Simulation summary

Q: What does PBEsol give for MgZnS2 (Pmc21)?
A: The average volume per atom is 20.9 Å3/atom.

Task: estimate the HSE12s result for the (010) surface of InAl4As3Sb2 (Imm2) (6.3 Å film).
Answer: calculated E$_{gap}$ 0.46 eV

Task: estimate the PBEsol result for silver substituting for indium in Pt$_7$In (Fm-3m, No. 225) (1 in 4).
Answer: N(E) within ~0.4 eV of E$_F$ 1.014 states/eV per atom

Task: estimate the BEEF-vdW result for ordered Ge$_2$Sb$_2$S$_{2.5}$Te$_{2.5}$ (Cm, No. 8).
Answer: enthalpy of formation -0.14 eV per atom

Task: estimate the HSE06 result for Bi$_3$As$_5$Se$_{12}$ (Pm, No. 6) (remark: doubtful: the cell and its end members may not have kept one structure).
Answer: ΔH$_{mix}$ relative to Bi$_2$Se$_3$ (Pnma) and As$_2$Se$_3$ (Pnma) 25.73 meV per atom

Task: estimate the r²SCAN result for Ti6MoWSi8 (Cmmm).
Answer: enthalpy of formation -0.39 eV per atom

Q: What does r²SCAN give for TaTi3C4 (Cmmm)?
A: The N(E) within ~0.4 eV of E$_F$ is 0.220 states/eV per atom.

Task: estimate the OFR2 result for MgPb$_3$S$_4$ (R-3m, No. 166).
Answer: electron band mass 0.28 m_e

Task: estimate the MACE-MPA-0+D3(BJ) (machine-learned potential) result for Na2HOBr (P21/m).
Answer: average volume per atom 16.3 Å3/atom

Q: What does PBEsol give for TiV$_4$Cr (C2/m, No. 12)?
A: The N(E) within ~0.2 eV of E$_F$ is 1.616 states/eV per atom, the Voigt–Reuss–Hill shear modulus is 27.79 GPa, the Young's modulus (Voigt–Reuss–Hill average) is 79.38 GPa, the Poisson's ratio from the Hill-averaged bulk and shear moduli is 0.428, the longitudinal sound velocity v$_l$ (polycrystalline) is 5.896 km/s and the S-wave velocity of the polycrystalline material is 2.086 km/s.

Task: estimate the EAM (force field) result for the (110) surface of TaAu2Cu (P4mm) (8.1 Å film).
Answer: surface energy γ 1.38 J m⁻²

Task: estimate the MACE-MPA-0 (machine-learned potential) result for CuSnBi (F-43m, No. 216).
Answer: average volume per atom 25.1 Å3/atom